| crystal | space group | system | theory | result |
|---|---|---|---|---|
| TiSi (titanium monosilicide) | No. 62 | B hopping between interstitial positions, highest saddle point on the [010] migration path, B adjacent to 2 Ti and 2 Si | DFT-r2SCAN | d$_{min}$(B-Ti) 1.98 Å; d$_{min}$(B-Si) 1.99 Å; distance between the B atom and the closest Ti site of the perfect lattice 1.59 Å; B jump distance 2.63 Å |
| Ti (titanium) | No. 194 | B hopping between interstitial positions, rate-limiting transition state for 3D diffusion, B adjacent to 6 Ti | DFT-r2SCAN | d$_{min}$(B-Ti) 2.08 Å; distance between the B atom and the closest Ti site of the perfect lattice 1.47 Å; B jump distance 2.32 Å |